Cs2MgBr4 in I4/mmm by r2SCAN+D3(BJ)-ATM -> hole eff. mass (directional harmonic avg.) 1.210 m0